Computed values

When CaFe2O4-type Al2MgO4 (600 K) is calculated with r2SCAN, the frequency below which heat is carried (50%) is 163 cm-1 and the frequency below which heat is carried (90%) is 462 cm-1.